scission of the Si-N bond of Si(OH)3-NHSiH3 (a Si3N4 model cluster) by NH2O⁻ in aqueous solution, 3 extra explicit H2O, [etchant] = 1 M, associative pathway / PBE0-D3(BJ)/SMD//B3LYP-D4 (remark: this method missed its lab check; the change with temperature is unreliable; ωB97M-V's Si-N barriers are far below those from measured etch rates) / log10 of the Eyring rate per bond in s⁻¹ (80 °C, 1 mol/L of etchant): 4.0
the gas-phase reaction Zn(C2H5)Br → ZnBr + C2H5 / ωB97M-V//PBE0-D3(BJ) (remark: not checked against measurements) / reaction enthalpy at 298 K: 283.2 kJ/mol
an O vacancy in amorphous In-Ga-Zn oxide (In:Ga:Zn = 3:2:1), mean over samples / r²SCAN + transition-state theory (remark: a learned potential made the glass; not checked against measurements) / log10 of the defect's diffusivity in cm²/s (at 100 °C, Fermi level at the conduction band minimum, with trapping at charge 0): -17.9 / log10 of the defect's diffusivity in cm²/s (at 200 °C, Fermi level at the conduction band minimum, with trapping at charge 0): -14.4 / log10 of the defect's diffusivity in cm²/s (at 300 °C, Fermi level at the conduction band minimum, with trapping at charge 0): -12.2 / log10 of the defect's diffusivity in cm²/s (at 400 °C, Fermi level at the conduction band minimum, with trapping at charge 0): -10.6
amorphous In-Ga-Zn oxide (In:Ga:Zn = 2:1:1), metal atom (of those within 4 Å) whose 1s level changes most at interstitial H (charge +1) / LAK ΔSCF on r²SCAN geometries (remark: not checked against measurements; a learned potential made the glass) / scatter (1σ) of the core-level Ga 2p binding-energy shift (over 4 sites where that is Ga): 0.18 eV
rutile TiO2–GeO2 with (001) superlattice ordering, period of 1 + 1 cation planes, relaxed to zero stress / HSE06 on r²SCAN+rVV10 geometries (remark: not checked against measurements) / energy relative to 0.5 rutile TiO2 + 0.5 rutile GeO2: 25.9 meV per formula unit
m-ZrO2, interstitial In (In_i), ground-state configuration along the migration path / r2SCAN (remark: a rival form or path lies close; not checked against measurements) / relaxation volume (charge +3, Fermi level at the valence band top): 14.7 Å³ / relaxation volume (charge +3, Fermi level at the conduction band bottom): 15.1 Å³
NH3 adsorbed on the Mo(110) surface at an ethylbenzene precoverage of 1.1 nm⁻², 1.75 nm² cell, PhEt: ethylbenzene / RPBE//rev-vdW-DF2 (remark: the same calculation in rev-vdW-DF2 missed its lab check on clean surfaces) / adsorption energy (negative if bound): -0.57 eV
hydroxylated rutile SnO2(110), with 4.7 terminal OH and 4.7 bridging OH per nm² / r²SCAN+rVV10 (remark: a thin slab's edges, which may be those of its other face) / valence band maximum relative to the vacuum level: -7.49 eV / conduction band minimum relative to the vacuum level: -5.20 eV
bare Ru(0001), Se atom (bonded to 2 H, and to Ru of the surface) of intact adsorbed H2Se, coverage 0.99 per nm² / PBEsol ΔSCF on r²SCAN+rVV10 geometries (remark: its lab check passed, but had no case like this; its calibration, in a metal, may not carry over; at best metastable, as a reacted form is lower) / core-level Se 3d5/2 binding energy (from the Fermi level, calibrated to one measured line): 55.74 eV
amorphous In-Ga-Zn oxide (In:Ga:Zn = 1:3:6), Zn atom (neighbours O at 1.87, 1.96, 2.01 and 2.08 Å; nearest metal Zn at 2.93 Å; 3.71 Å from the defect) at interstitial H (charge 0; as H on metal; nearest metals Zn at 1.7 Å, Zn at 1.7 Å, Zn at 2.8 Å, Zn at 3.0 Å and Zn at 3.1 Å) / r2SCAN (remark: a learned potential made the glass; the structure isn't a minimum in HSE06; the isotropic part lacks core polarization; this form is never the stable one in HSE06) / isotropic ⁶⁷Zn hyperfine coupling: -8.2 MHz / principal ⁶⁷Zn hyperfine value (smallest in size): -7.3 MHz / principal ⁶⁷Zn hyperfine value (middle in size): -8.0 MHz / principal ⁶⁷Zn hyperfine value (largest in size): -9.3 MHz
amorphous In-Ga-Zn oxide (In:Ga:Zn = 3:1:2), O atom (bonded to 1 In, 1 Ga and 1 Zn; 2.39 Å from the defect) at interstitial H (charge +1; as a hydroxyl; nearest metals Zn at 2.5 Å, In at 2.7 Å, Ga at 2.8 Å, Ga at 3.0 Å and In at 3.1 Å) / r2SCAN (remark: such values missed their lab check; a learned potential made the glass; the structure isn't a minimum in HSE06) / quadrupole coupling C_Q of ¹⁷O: 4.88 MHz / field-gradient asymmetry η: 0.72
amorphous SiO2 on an amorphous InGaZnO4 substrate, added N atom (bonded to 1 Si at 1.69 Å, 1 Ga at 1.90 Å and 1 In at 2.09 Å; 0.9 Å into the amorphous InGaZnO4 from the interface) at an O vacancy with added N (charge -1; 0.9 Å into the amorphous InGaZnO4 from the interface) in a stack / HSE06 (remark: one small model of the interface) / intrinsic-atomic-orbital (IAO) charge of N (ground state): -1.08 e